DFT-r2SCAN predicts that ZnCu₃Si [R-3m, #166] has a shear modulus of 56.5 GPa, a Young's modulus of 146 GPa, a Poisson ratio of 0.29, a density of 7.10 g/cm³, a hydrostatic bulk modulus of 116 GPa and a universal anisotropy index of 0.48.
DFT-r2SCAN gives Sc₂Sb [P4/nmm, #129] a mean Bader basin volume (Sc) of 15.2 Å³ and a mean Bader basin volume (Sb) of 39.3 Å³.
r2SCAN+U+rVV10 gives CuPbAg₂Br₆ [P1, #1] an electrons per atom (filled shells, Ag 4d) of 9.9, a band centre from the Fermi level (filled shells, Ag 4d) of -2.71 eV, an electrons per atom (filled shells, Pb 6s) of 2.0, a band centre from the Fermi level (filled shells, Pb 6s) of -7.23 eV, an electrons per atom (filled shells, Pb 6p) of 1.4 and an electrons per atom (filled shells, Cu 3d) of 9.6.
DFT-r2SCAN gives SnAuMgLa [F-43m, #216] an electrons per atom (filled shells, La 5d) of 2.5, a band centre from the Fermi level (filled shells, La 5d) of -2.84 eV, an electrons per atom (filled shells, La 4f) of 0.2, a band centre from the Fermi level (filled shells, La 4f) of -1.62 eV, an electrons per atom (filled shells, Au 5d) of 9.7 and a band centre from the Fermi level (filled shells, Au 5d) of -4.54 eV.
DFT-r2SCAN predicts that SnRhAuSe₃ [Cmcm, #63] has a permittivity at 633 nm (ε1) of 5.8 and a permittivity at 633 nm (ε2) of 18.
DFT-r2SCAN predicts that AlCa [Pbcm, #57] has an interband ε2 (3 eV) of 9.0 and an interband ε2 (5 eV) of 4.7.
DFT-r2SCAN gives CrAsSe [Pca2₁, #29] a nearest neighbours (As–Se) of 2.43 Å and a nearest neighbours (Cr–As) of 2.54 Å.
r2SCAN+U predicts that Sn₂MnF₆ [C2/c, #15] has an electrons per atom (filled shells, F 2p) of 5.7 and a band centre from the valence band top (filled shells, F 2p) of -4.25 eV.